{"compound": "bare Cu(100)", "system": "HfCl4 adsorbed on a full inhibitor layer of butanethiol (bound by BuSH → C4H9S* + ½ H2; 5.9 per nm²), 1.01 nm² cell", "method": "optB88-vdW//r2SCAN+rVV10", "remark": "not checked against measurements", "molecular E_ads, negative for exothermic adsorption [eV]": -0.45}
{"compound": "methylated amorphous SiO2 with 2.8 × 10¹⁴ Si-CH3/cm² and 1.4 × 10¹⁴ OH/cm² (SiOCH model)", "system": "reaction C4H11O3Si* + H2 → Si(nBu)(OH)3 + H* at a full inhibitor layer of butyltrihydroxysilane (bound by Si(nBu)(OH)3 → SiC4H11O3* + H*; 2.8 per nm²), 1.45 nm² slab cell, gas phase at 10 Pa", "method": "transition-state theory on ωB97M-V//r2SCAN+rVV10", "remark": "r2SCAN+rVV10 missed its lab check on layers' densities and losses; one patch of a glass that a learned potential made; the slab may have a lower form", "log10 of the net rate per site in s⁻¹ at 150 °C, ignoring competing reactions": -28.8, "log10 of the net rate per site in s⁻¹ at 250 °C, ignoring competing reactions": -22.8, "log10 of the net rate per site in s⁻¹ at 350 °C, ignoring competing reactions": -18.7, "log10 of the net rate per site in s⁻¹ at 450 °C, ignoring competing reactions": -15.7}
{"compound": "clean TiN(100)", "system": "reaction [C4H9S]* + AlHMe2 → Me* + [C4H9S]AlHMe (AlHMe2 = hydridodimethylaluminium) at a full inhibitor layer of butanethiol (bound by BuSH → C4H9S* + ½ H2; 5.6 per nm²), 1.78 nm² slab cell, gas phase at 10 Pa", "method": "transition-state theory on r2SCAN+rVV10", "remark": "not checked against measurements; from a constrained structure, not a true saddle; in the adsorbed product the ligand only bridges to the surface; other bonds change too; the reference layer relaxed to a lower form; the top may be a constrained point on the way into the layer; with estimated vibrations", "lg(k_rev/s⁻¹), T = 250 °C": 6.2}
{"compound": "amorphous HfO2 with 6.7 OH/nm²", "system": "reaction GaCl3 → GaCl2* + Cl* at a full inhibitor layer of aniline (bound by aniline + OH* → C6H6N* + H2O; 4.2 per nm²), 1.19 nm² slab cell, gas phase at 10 Pa", "method": "transition-state theory on rev-vdW-DF2//r2SCAN+rVV10", "remark": "not checked against measurements; from a constrained structure, not a true saddle; one patch of a glass that a learned potential made; the constraint may raise the top; the product can fall back, so it assumes a further step that takes 1 s; with estimated vibrations", "log10 of the net rate per site in s⁻¹ at 150 °C, ignoring competing reactions": -14.8, "log10 of the net rate per site in s⁻¹ at 250 °C, ignoring competing reactions": -14.6, "log10 of the net rate per site in s⁻¹ at 350 °C, ignoring competing reactions": -14.4}
{"compound": "clean (0001) surface of ruthenium", "system": "reaction Co(CO)3(NO) → Co(CO)2(NO)* + CO*, simulation cell cross-section 1.01 nm²", "method": "r2SCAN+rVV10", "remark": "not checked against measurements", "reaction energy before product desorption, relative to the separated reactants, with the surface annealed [eV]": -4.21}
{"compound": "clean (110) surface of tungsten", "system": "reaction [C6H5N]H* + Al(iBu)3 → [C6H5N]Al(iBu)2* + isobutane (Al(iBu)3 = triisobutylaluminium) at a full inhibitor layer of aniline (bound by aniline → C6H6N* + ½ H2; 2.7 per nm²), 1.48 nm² slab cell, gas phase at 10 Pa", "method": "transition-state theory on rev-vdW-DF2//r2SCAN+rVV10", "remark": "not checked against measurements; with estimated vibrations", "log10 of the net rate per site in s⁻¹ at 150 °C, ignoring competing reactions": -1.2, "log10 of the net rate per site in s⁻¹ at 250 °C, ignoring competing reactions": -1.7, "log10 of the net rate per site in s⁻¹ at 350 °C, ignoring competing reactions": -2.0}